DFT results

[r2SCAN+rVV10] a-SiO2 in the dried state (surface concentration of free OH: 1.4/nm²) with Si sites that are strained and exposed, reaction PH2(tBu) → PH2* + tBu* (opening one of the surface's Si-O bonds; PH2(tBu) = (tert-butyl)phosphine), 1.45 nm² supercell (remark: this method missed its lab check on barriers; one patch of a glass that a learned potential made; the slab has a lower form): energy barrier with respect to the adsorbed state = 1.93 eV, apparent activation energy relative to the separated reactants = 0.66 eV
[HSE06-D3(BJ)//r2SCAN+rVV10] (110) face of silicon in which every outermost atom carries one hydrogen atom, reaction Si-H* + SiCl4 → Si-Cl* + SiHCl3, 1.25 nm² supercell (remark: r2SCAN+rVV10 missed its lab check on barriers): energy barrier with respect to the adsorbed state = 1.89 eV, apparent activation energy relative to the separated reactants = 1.47 eV